Calculated properties

When a random distribution of silicon vacancies in hexagonal Si₂Ta (P6₂22, no. 180) (5.8 per 100 lattice sites, or 9% of the Si sites) is calculated with r²SCAN on PBEsol geometries, the approx. Ta share of PDOS(EF) is 84 % and the approx. Si share of PDOS(EF) is 16 %.
We ran r²SCAN on PBEsol geometries on a random distribution of aluminum vacancies in cubic AlRu (Pm-3m, no. 221) (2.8 per 100 lattice sites, or 6% of the Al sites) (remark: run without spin, though such a defect may be magnetic) and found that its approx. Ru share of PDOS(EF) is 100 % and its approx. Al share of PDOS(EF) is 0.0 %.
We ran r²SCAN on PBEsol geometries on randomly placed S atoms on N sites in Ta2N (P-3m1) (12.1 per 100 lattice sites, or 36% of the N sites) and found that its approx. Ta share of PDOS(EF) is 95 %, its approx. N share of PDOS(EF) is 3 % and its approx. S share of PDOS(EF) is 2 %.
When a random distribution of silicon vacancies in orthorhombic PtSi (Pnma, no. 62) (3.0 per 100 lattice sites, or 6% of the Si sites) is calculated with r²SCAN on PBEsol geometries (remark: the perfect host distorts too), the approx. Si share of PDOS(EF) is 20 % and the approx. Pt share of PDOS(EF) is 80 %.
We ran r²SCAN on PBEsol geometries on a random distribution of interstitial carbon in cubic Rh (Fm-3m, no. 225) (5.8 per 100 lattice sites) and found that its approx. Rh share of PDOS(EF) is 100 % and its approx. C share of PDOS(EF) is 0.0 %.
When a random distribution of interstitial oxygen in cubic CoSi₂ (Fm-3m, no. 225) (12.1 per 100 lattice sites) is calculated with r²SCAN on PBEsol geometries, the approx. Co share of PDOS(EF) is 76 %, the approx. Si share of PDOS(EF) is 20 % and the approx. O share of PDOS(EF) is 4 %.
We ran r²SCAN on PBEsol geometries on O randomly substituted for C in hexagonal CW (P-6m2, no. 187) (2.9 per 100 lattice sites, or 6% of the C sites) and found that its approx. W share of PDOS(EF) is 98 %, its approx. C share of PDOS(EF) is 1 % and its approx. O share of PDOS(EF) is 0.0 %.
When disorder due to antisite defects in orthorhombic SiTi (Pnma, no. 62) (long-range order parameter 0.90, where 1 is ordered and 0 random) is calculated with r²SCAN on PBEsol geometries (remark: run without spin, though such a defect may be magnetic), the approx. Ti share of PDOS(EF) is 94 % and the approx. Si share of PDOS(EF) is 6 %.
When Al randomly substituted for Ni in cubic AlNi (Pm-3m, no. 221) (11.8 per 100 lattice sites, or 24% of the Ni sites) is calculated with r²SCAN on PBEsol geometries (remark: a cell changed shape, which a film might not allow), the approx. Ni share of PDOS(EF) is 82 % and the approx. Al share of PDOS(EF) is 18 %.
We ran PBEsol on antisite disorder in Os2Al3 (I4/mmm) (long-range order parameter 0.00, where 1 is ordered and 0 random, begun with parallel moments) (remark: the lattice partly rebuilt itself on relaxing; a cell changed shape, which a film might not allow) and found that its approx. Al share of PDOS(EF) is 6 % and its approx. Os share of PDOS(EF) is 94 %.
We ran r²SCAN on PBEsol geometries on a-Ru₃₅Si₆₅ (melt-quenched) (remark: a learned potential made the glass) and found that its estimated proportion of the projected density of states (PDOS) at EF due to Ru is 80 % and its estimated proportion of the projected density of states (PDOS) at EF due to Si is 20 %.
When a random distribution of interstitial oxygen in hexagonal Ti (P6₃/mmc, no. 194) (12.0 per 100 lattice sites) is calculated with r²SCAN on PBEsol geometries, the approx. Ti share of PDOS(EF) is 100 % and the approx. O share of PDOS(EF) is 0.0 %.
We ran r²SCAN on PBEsol geometries on a-Cu₈₀P₂₀ (melt-quenched) (remark: a learned potential made the glass) and found that its estimated proportion of the projected density of states (PDOS) at EF due to Cu is 83 % and its estimated proportion of the projected density of states (PDOS) at EF due to P is 17 %.
When antisite disorder in VSi2 (P6222) (long-range order parameter 0.50, where 1 is ordered and 0 random) is calculated with r²SCAN on PBEsol geometries (remark: the lattice partly rebuilt itself on relaxing; a cell changed shape, which a film might not allow), the approx. V share of PDOS(EF) is 86 % and the approx. Si share of PDOS(EF) is 14 %.
We ran r²SCAN on PBEsol geometries on randomly placed Sc vacancies in Al3Sc (Pm-3m) (2.9 per 100 lattice sites, or 12% of the Sc sites) and found that its approx. Sc share of PDOS(EF) is 68 % and its approx. Al share of PDOS(EF) is 32 %.
When a random distribution of nitrogen vacancies in tetragonal Mo₂N (I4₁/amd, no. 141) (12.0 per 100 lattice sites, or 36% of the N sites) is calculated with r²SCAN on PBEsol geometries (remark: the perfect host distorts too; even the perfect host changes shape in PBEsol, so it may not keep this structure; a cell changed shape, which a film might not allow), the approx. Mo share of PDOS(EF) is 98 % and the approx. N share of PDOS(EF) is 2 %.
When a-Mo₆₀Si₁₅N₂₅ (melt-quenched) is calculated with r²SCAN on PBEsol geometries (remark: a learned potential made the glass), the estimated proportion of the projected density of states (PDOS) at EF due to Mo is 94 %, the estimated proportion of the projected density of states (PDOS) at EF due to Si is 2 % and the estimated proportion of the projected density of states (PDOS) at EF due to N is 4 %.
When a-Al₅Mo (melt-quenched) is calculated with r²SCAN on PBEsol geometries (remark: a learned potential made the glass), the estimated proportion of the projected density of states (PDOS) at EF due to Al is 27 % and the estimated proportion of the projected density of states (PDOS) at EF due to Mo is 73 %.
We ran r²SCAN on PBEsol geometries on a random distribution of interstitial oxygen in tetragonal Al₃Ru₂ (I4/mmm, no. 139) (12.0 per 100 lattice sites) (remark: a cell changed shape, which a film might not allow) and found that its approx. Al share of PDOS(EF) is 4 %, its approx. Ru share of PDOS(EF) is 93 % and its approx. O share of PDOS(EF) is 3 %.
We ran r²SCAN on PBEsol geometries on randomly placed W vacancies in W2N (I41/amd) (12.0 per 100 lattice sites, or 18% of the W sites) and found that its approx. W share of PDOS(EF) is 92 % and its approx. N share of PDOS(EF) is 8 %.
When a random distribution of interstitial hydrogen in cubic Ir (Fm-3m, no. 225) (12.0 per 100 lattice sites) is calculated with r²SCAN on PBEsol geometries, the approx. Ir share of PDOS(EF) is 100 % and the approx. H share of PDOS(EF) is 0.0 %.
When a random distribution of interstitial boron in cubic Al (Fm-3m, no. 225) (12.0 per 100 lattice sites) is calculated with r²SCAN on PBEsol geometries, the approx. Al share of PDOS(EF) is 81 % and the approx. B share of PDOS(EF) is 19 %.
When a random distribution of interstitial oxygen in tetragonal Si₂W (I4/mmm, no. 139) (3.2 per 100 lattice sites) is calculated with r²SCAN on PBEsol geometries, the approx. W share of PDOS(EF) is 80 %, the approx. Si share of PDOS(EF) is 19 % and the approx. O share of PDOS(EF) is 1 %.
We ran r²SCAN on PBEsol geometries on Al randomly substituted for Ta in hexagonal NTa (P-6m2, no. 187) (2.9 per 100 lattice sites, or 6% of the Ta sites) and found that its approx. Ta share of PDOS(EF) is 88 %, its approx. N share of PDOS(EF) is 10 % and its approx. Al share of PDOS(EF) is 1 %.
When a random distribution of interstitial hydrogen in orthorhombic Si₂Ti (Fddd, no. 70) (11.9 per 100 lattice sites) is calculated with r²SCAN on PBEsol geometries, the approx. Ti share of PDOS(EF) is 82 %, the approx. Si share of PDOS(EF) is 18 % and the approx. H share of PDOS(EF) is 0.0 %.
We ran r²SCAN on PBEsol geometries on disorder due to antisite defects in orthorhombic AlHf (Cmcm, no. 63) (long-range order parameter 0.75, where 1 is ordered and 0 random) (remark: a cell changed shape, which a film might not allow) and found that its approx. Hf share of PDOS(EF) is 92 % and its approx. Al share of PDOS(EF) is 8 %.
When amorphous W80O20 (melt-quenched) is calculated with r²SCAN on PBEsol geometries (remark: a learned potential made the glass), the estimated proportion of the projected density of states (PDOS) at EF due to W is 96 % and the estimated proportion of the projected density of states (PDOS) at EF due to O is 4 %.
When a-Ir₈₀N₂₀ (melt-quenched) is calculated with r²SCAN on PBEsol geometries (remark: some light atoms bonded to each other; a learned potential made the glass), the estimated proportion of the projected density of states (PDOS) at EF due to Ir is 96 % and the estimated proportion of the projected density of states (PDOS) at EF due to N is 4 %.
We ran r²SCAN on PBEsol geometries on a-Mo₅₀Al₅₀ (melt-quenched) (remark: a learned potential made the glass) and found that its estimated proportion of the projected density of states (PDOS) at EF due to Mo is 95 % and its estimated proportion of the projected density of states (PDOS) at EF due to Al is 5 %.
We ran r²SCAN on PBEsol geometries on randomly placed Al atoms on Cu sites in CuAl2 (I4/mcm) (2.9 per 100 lattice sites, or 9% of the Cu sites) and found that its approx. Cu share of PDOS(EF) is 51 % and its approx. Al share of PDOS(EF) is 49 %.
When Ru randomly substituted for Rh in cubic AlRh (Pm-3m, no. 221) (6.1 per 100 lattice sites, or 12% of the Rh sites) is calculated with r²SCAN on PBEsol geometries, the approx. Rh share of PDOS(EF) is 85 %, the approx. Al share of PDOS(EF) is 3 % and the approx. Ru share of PDOS(EF) is 12 %.
We ran r²SCAN on PBEsol geometries on H randomly substituted for N in cubic HfN (Fm-3m, no. 225) (5.8 per 100 lattice sites, or 12% of the N sites) and found that its approx. Hf share of PDOS(EF) is 84 %, its approx. N share of PDOS(EF) is 16 % and its approx. H share of PDOS(EF) is 0.0 %.